Calculations on the (001) surface of SbAsSe3 (Pnma) with r2SCAN+D4 yield a surface energy γ of 0.18 J/m².

Calculations on the Hf<sub>2</sub>Si (332) surface (No. 140) with DFT-r2SCAN yield a surface energy γ of 2.35 J/m².

With r2SCAN+rVV10, we obtain for the (213) surface of chalcopyrite ZnSnAs2 (I-42d) a surface energy γ of 0.92 J/m².

Calculations on the Fe<sub>9</sub>Co<sub>7</sub> (110) surface (No. 221) with RPBE yield a surface energy γ of 2.15 J/m².

With DFT-r2SCAN, we obtain for the SrMg<sub>3</sub>SiN<sub>4</sub> (110) surface (No. 88) a surface energy γ of 1.55 J/m².

With DFT-r2SCAN, we obtain for the Nb<sub>3</sub>Bi (221) surface (No. 223) a surface energy γ of 1.89 J/m².

With r2SCAN+U+rVV10, we obtain for the CrVO<sub>3</sub> (0001) surface (No. 161) (remark: may be polar) a surface energy γ of 2.08 J/m².

Calculations on the TlCu<sub>15</sub>Zn<sub>8</sub>Ge<sub>8</sub>S<sub>32</sub> (110) surface (No. 81) with DFT-r2SCAN (remark: may be polar) yield a surface energy γ of 0.48 J/m².

With DFT-r2SCAN, we obtain for the Ga<sub>4</sub>SnC<sub>4</sub> (0001) surface (No. 186) a surface energy γ of 0.51 J/m².

Calculations on the Ta<sub>3</sub>In (110) surface (No. 225) with DFT-r2SCAN yield a surface energy γ of 1.95 J/m².

Calculations on the CrGa<sub>4</sub> (111) surface (No. 229) (without spin polarization) with DFT-r2SCAN yield a surface energy γ of 1.66 J/m².

With r2SCAN+rVV10, we obtain for the (102) surface of Zn3BeO4 (I-42m) a surface energy γ of 1.41 J/m².

With DFT-r2SCAN, we obtain for the Hf<sub>2</sub>CuN (0001) surface (No. 194) a surface energy γ of 1.84 J/m².

Calculations on the (001) surface of RhAlSi (P21/m) with DFT-r2SCAN yield a surface energy γ of 1.34 J/m².

Calculations on the (20-1) surface of LiPbI3 (P21/m) with r2SCAN+rVV10 yield a surface energy γ of 0.19 J/m².

With DFT-r2SCAN, we obtain for the chalcopyrite LiInTe<sub>2</sub> (100) surface (remark: perhaps lowered by a distortion) a surface energy γ of 0.44 J/m².

Calculations on the Sn<sub>15</sub>GeS<sub>32</sub> (01-12) surface (No. 166) with DFT-r2SCAN yield a surface energy γ of 0.41 J/m².

With DFT-r2SCAN, we obtain for the UPt<sub>2</sub>Zn<sub>4</sub> (110) surface (No. 136) a surface energy γ of 1.25 J/m².

With DFT-r2SCAN, we obtain for the Mg<sub>16</sub>Hf<sub>7</sub>TaO<sub>32</sub> (11-1) surface (No. 12) a surface energy γ of 1.28 J/m².

With DFT-r2SCAN, we obtain for the Zr<sub>2</sub>Mn<sub>3</sub>Ni (02-21) surface (No. 166) a surface energy γ of 1.95 J/m².

With DFT-r2SCAN, we obtain for the B<sub>4</sub>PF<sub>9</sub> (100) surface (No. 62) a surface energy γ of 0.03 J/m².

Calculations on the HfTiN (10-14) surface (No. 164) with DFT-r2SCAN yield a surface energy γ of 2.15 J/m².

Calculations on the Zr<sub>2</sub>Fe<sub>3</sub>Ge (21-30) surface (No. 194) with DFT-r2SCAN yield a surface energy γ of 2.26 J/m².

Calculations on the spinel MnFe<sub>2</sub>O<sub>4</sub> (100) surface (No. 227) with r2SCAN+U (remark: may be polar) yield a surface energy γ of 1.49 J/m².